Simulation summary

According to HSE06, a La-for-Hf substitution next to a F-for-O substitution in monoclinic HfO2 (P21/c, No. 14) (charge -1, spin 1/2, on the O site with 3 Hf at a mean 2.08 Å, about C1 symmetry, nucleus: Hf with 7 O at 2.05 to 2.23 Å, 3.54 Å from the atom with the most spin) (remark: hardly checked against measurements for such a metal; this charge is never the stable one; the orbital term is left out, and may be large; the isotropic part lacks core polarization) has an isotropic ¹⁷⁷Hf hyperfine coupling a of 13.1 MHz and an axial ¹⁷⁷Hf hyperfine coupling b (A∥ = a + 2b) of -0.37 MHz.
At the LAK ΔSCF on r²SCAN geometries level, an added F atom (bonded to 3 Hf at 2.14 to 2.65 Å and 1 Ti at 2.56 Å; 2.4 Å into the orthorhombic Hf0.5Zr0.5O2 from the electrode's outer plane that the polarization points towards) at interstitial F (2.4 Å into the orthorhombic Hf0.5Zr0.5O2 from the electrode's outer plane that the polarization points towards) in a stack of o-phase Hf0.5Zr0.5O2 MIM stack (TiN(111) electrodes, O excess of 5.6 atoms nm⁻²) (remark: atoms' shifts narrowly missed their lab check; one small model of the interface; the oxide has a head-to-head domain wall; the oxide's binding energies are probably too high) shows a core-level F 1s binding energy (from the Fermi level, calibrated to one measured line) of 686.17 eV.
According to r²SCAN with half a core hole, the mean spectrum of 8 random O atoms in a-InGaZnO (In:Ga:Zn = 1:1:2) (undefected host, quenched structure no. 7, broadening width 1 eV, energies corrected to reproduce the experimental peak in ZnO) (remark: not checked against measurements; a learned potential made the glass) has a peak cross-section of the O K-edge absorption (1st of 2 peaks) of 0.99 Mb and a peak cross-section of the O K-edge absorption (2nd of 2 peaks) of 1.03 Mb.
According to LAK with a full core hole on r²SCAN geometries, a hydroxyl's O at interstitial H (charge +1) in amorphous ternary oxide containing indium and zinc in a mole ratio of 5 to 1 (remark: such values missed their lab check; a learned potential made the glass; some sites include a lasting rearrangement of the glass) has a shift of the centroid of the O K-edge absorption (relative to the same atom without the defect, mean over 28 sites) of 1.05 eV, a shift of the centroid of the O K-edge absorption (relative to the same atom without the defect, lowest of 28 sites) of 0.56 eV, a shift of the centroid of the O K-edge absorption (relative to the same atom without the defect, highest of 28 sites) of 1.45 eV, a scatter (1σ) of the shift of the centroid of the O K-edge absorption (over 28 sites) of 0.24 eV, a shift of the centroid of the O K-edge absorption (relative to the same atom without the defect, mean over the 6 sites where it's bonded to 2 In and 1 Zn) of 0.95 eV and a shift of the centroid of the O K-edge absorption (relative to the same atom without the defect, mean over the 17 sites where it's bonded to 3 In) of 1.07 eV.
According to DD-PBE0 on HSE06 geometries, a Si-for-As substitution next to a Ga antisite on the As site in As1 Ga1 (charge 0, spin 1/2, about C1 symmetry, nucleus: Si with 4 Ga at 2.36 to 2.45 Å, part of the defect, 4.09 Å from the atom with the most spin) (remark: sensitive to the k-mesh) has a net spin on the atom (in its Voronoi cell) of 0.008 electrons.
According to r²SCAN+rVV10//rev-vdW-DF2, the reaction Al(CH3)F* → Al(CH3)* + F* on Al/Rh-terminated RhAl(110) precovered with 6.9 Al(CH3) per nm² (1.01 nm² cell) (remark: the same calculation in rev-vdW-DF2 missed its lab check on clean surfaces' barriers; the layer rearranges into a higher form than its reference, and a lower one may exist; an adsorbed state may be short-lived; the saddle has no imaginary mode on a rigid slab; the surface itself rearranges) has an activation barrier from the adsorbed reactant of 1.80 eV.
At the PBEsol level, 3.12 cat.% Mg-doped tetragonal ZrO2 (P42/nmc) with 1.56% compensating plus 1.56% uncompensated vacancies on the O sites (fully relaxed, single Zr31MgO62 SQS) (remark: not checked against measurements) shows a mean optical permittivity of 5.79.
At the HSE06 level, Fe at an interstitial site in ordered In0.5Al0.5P (P-4m2, No. 115) (remark: a lower state may be missing; this method missed its lab check on levels) shows an emission width at 300 K (electron capture at charge +2) of 0.23 eV.
According to PBEsol on HSE06 geometries, a Ge-for-Al substitution next to a C-for-Al substitution in α-Al2O3 (charge -1, spin 1/2, about C3 symmetry, nucleus: Ge with 3 O at 1.89 Å and 1 C at 1.91 Å, part of the defect and with the most spin) (remark: this charge is never the stable one; the isotropic part lacks core polarization) has an isotropic ⁷³Ge hyperfine coupling a of -797 MHz and an axial ⁷³Ge hyperfine coupling b (A∥ = a + 2b) of -18.7 MHz.
At the r²SCAN+rVV10 level, the reaction Al (adatom) + In (top layer) → Al (top layer) + In (adatom) (incorporation of an adatom) on InAs(110) surface without adsorbates (1.57 nm² simulation cell) shows a mean length of the Al atom's bonds to the host (as an adatom) of 2.75 Å and a mean length of the Al atom's bonds to the host (in the top layer) of 2.42 Å.
According to harmonic transition-state theory on optB88-vdW//rev-vdW-DF2, the surface step Rh(chd)* + O* → Rh* + cyclo[CH(O)CHCH2CH2CHCH]* on the Rh(100) surface (chd: 1,3-cyclohexadiene) (remark: the same calculation in rev-vdW-DF2 missed its lab check on barriers; the saddle is only one stage's, and another may be higher; a lower path, on which other bonds change too, may exist; the barrier may be too low, as DFT didn't follow the whole path; the barrier may be far too high, as the path may not begin at the reactant's lowest pose; DFT didn't follow the whole path) has a log10 of the forward rate constant in s⁻¹ (200 °C, per site at unit coverages) of -4.7, a log10 of the forward rate constant in s⁻¹ (300 °C, per site at unit coverages) of -1.7, a log10 of the forward rate constant in s⁻¹ (400 °C, per site at unit coverages) of 0.3 and a log10 of the backward rate constant in s⁻¹ (300 °C, per site at unit coverages) of 4.1.
According to optB88-vdW//rev-vdW-DF2, the splitting of H2* into 2 H* on NiSi(111) terminated by both Ni and Si, with Cl precoverage of 6.9 per nm² (periodic surface cell of 1.16 square nanometres) (remark: the same calculation in rev-vdW-DF2 missed its lab check on clean surfaces' barriers; the layer rearranges into a higher form than its reference, and a lower one may exist; DFT didn't follow the whole path) has a reverse activation barrier from the separately adsorbed products of 0.55 eV.
At the r²SCAN on HSE06 geometries level, interstitial Co in diamond cubic Si (Fd-3m) (charge 0, spin 1/2, about D3d symmetry, nucleus: Si with 4 Si at 2.36 to 2.37 Å, 3.52 Å from the atom with the most spin, mean of 2 alike) (remark: not HSE06's ground state; the isotropic part lacks core polarization) shows an isotropic ²⁹Si hyperfine coupling a of -10.9 MHz and an axial ²⁹Si hyperfine coupling b (A∥ = a + 2b) of -0.42 MHz.
At the r2SCAN level, an O atom (bonded to 1 Ga and 3 Zn at 1.87 to 2.06 Å) in amorphous ternary oxide containing gallium and zinc in a mole ratio of 1 to 2 (sample 4, generated by quenching, no defect introduced) (remark: such values missed their lab check; a learned potential made the glass) shows a quadrupole coupling C_Q of ¹⁷O of -2.32 MHz and a field-gradient asymmetry η of 0.09.
At the PBEsol level, In at the fcc Cu Σ27(115)[1-10] symmetric tilt grain boundary (area per solute atom of 1.00 nm²) (remark: the same calculation in r2SCAN missed its lab check) shows a segregation energy from a substitutional site in bulk Cu (negative if bound) (most stable site) of -0.66 eV.
At the harmonic transition-state theory on optB88-vdW//rev-vdW-DF2 level, the dissociation step *CNH → *NH + *C on the Al-terminated (10-11) facet of Ni2Al3 (remark: the same calculation in rev-vdW-DF2 missed its lab check on barriers) shows a log10 of the forward rate constant in s⁻¹ (200 °C) of 3.6, a log10 of the forward rate constant in s⁻¹ (300 °C) of 5.3, a log10 of the forward rate constant in s⁻¹ (400 °C) of 6.4 and a log10 of the backward rate constant in s⁻¹ (300 °C, per site at unit coverages) of -9.6.
At the r²SCAN + transition-state theory with a kT/h prefactor level, an N dangling bond (backed by two Si) near the interface of Si4O5N2 on Si(001) (3.7 Å into the amorphous Si4O5N2 from interface 2, total charge +1, reaction: N-H → bare N + H on a nearby anion) (remark: one path at one site in one model; a carrier stays in the bands, so the reacting atoms have another charge; not checked against measurements) shows a log10 of the zero-point-corrected forward rate per second (at 125 °C) of -23.4 and a log10 of the zero-point-corrected forward rate per second (at 400 °C) of -8.3.
According to RPBE//r²SCAN+rVV10, the etch step (*Ge)GeCl3 + F(g) → *Ge• + GeCl3F(g) (F• breaking the last Ge-Ge back bond; once the site has reacted with 2 Cl2) on Ge(100)-(2×1), with one Cl on each dimer atom (1.28 nm² cell) (remark: r2SCAN+rVV10 missed its lab check on barriers; includes the strain of a crowded layer; no saddle was found; semilocal DFT tends to lower or remove radicals' barriers) has an overall barrier (largest rise from any state to a later one, desorption included) of 0.00 eV.
According to harmonic transition-state theory on optB88-vdW//rev-vdW-DF2, the reaction Ru(PhEt)(chd)* + O* → Ru(chd)* + cyclo[C(CH2CH3)CH(O)CHCHCHCH]* on Ru(10-11) (PhEt: ethylbenzene, chd: 1,3-cyclohexadiene) (remark: the same calculation in rev-vdW-DF2 missed its lab check on barriers; an adsorbed state has a lower form, perhaps behind a barrier; a lower path, on which other bonds change too, may exist; only an estimate, as no saddle converged) has a log10 of the forward rate constant in s⁻¹ (200 °C, per site at unit coverages) of -1.3, a log10 of the forward rate constant in s⁻¹ (300 °C, per site at unit coverages) of 1.3 and a log10 of the forward rate constant in s⁻¹ (400 °C, per site at unit coverages) of 3.2.
At the HSE06 level, the O interstitial near the interface between HfO2/SiO2 and Si0.75Ge0.25(001) strained to Si (located 0.9 Å into the amorphous SiO2 film from interface 1, the upper (001) Si0.75Ge0.25 surface, attached to 2 Si at charge 0 and to 2 Si at charge -2) (remark: one site in one model; one charge is only metastable; its rebonding leaves an atom further out short of a bond; the defect moves or rebonds away from this site; not converged with the cell's size; its depth differs with its charge; this method missed its lab check; includes rebonding) shows a mass-weighted displacement ΔQ between the charge states (0/-2) of 24.8 amu^½ Å.
At the ωB97M-V/SMD//B3LYP-D4 level, the aqueous cleavage of the Si-Si bond of SiF3-SiH2PH2 (a cluster model of phosphorus-doped silicon) by water (3 further explicit waters, in pure water, associative path) (remark: this method missed its lab check; the change with temperature is unreliable) shows a Gibbs energy barrier at 80 °C (largest rise from the reactants or any minimum reached first) of 99.4 kJ/mol, a log10 of the Eyring rate per bond in s⁻¹ (80 °C, in pure water) of -1.8, a Gibbs energy barrier at 160 °C (largest rise from the reactants or any minimum reached first) of 112.5 kJ/mol and a log10 of the Eyring rate per bond in s⁻¹ (160 °C, in pure water) of -0.6.
According to r²SCAN+rVV10, the reaction Sn-O + H2O → Sn-OH + H-O of one molecule with one Sn-O bond in amorphous SnO2 (at one 2.05 Å bond picked for a low transition state, with the attacked Sn bonded to 5 O, and the leaving O to 3 Sn at angles of 106° and 126° to the bond) (remark: barely checked against measurements; a learned potential made the glass; other bonds change too; probably about 0.2 eV too low, to judge by coupled cluster on molecules; the search is unsure in glasses with a metal; the attacked bond doesn't fully break) has a transition-state energy (relative to the free gas and the empty glass) of -0.77 eV.
At the r²SCAN on HSE06 geometries level, a B-for-Si substitution next to a B-for-C substitution in β-SiC (3C polytype, charge +1, spin 1/2, about Cs symmetry, nucleus: C with 4 Si at 1.88 to 1.90 Å, 3.09 Å from the atom with the most spin, mean of 2 alike) (remark: probably depends on the cell's size) shows a net spin on the atom (in its Voronoi cell) of 0.065 electrons.
According to r²SCAN+rVV10 on r²SCAN geometries, an extra Ir atom in borophosphosilicate glass with three B and two P to 14 Si (charge -1, Fermi level at mid-gap, mean over cells' lowest sites) (remark: not checked against measurements; the glass is a bond-switching model) has a solution energy (against bulk Ir) of 5.11 eV and a solution energy (against a free Ir atom) of -2.46 eV.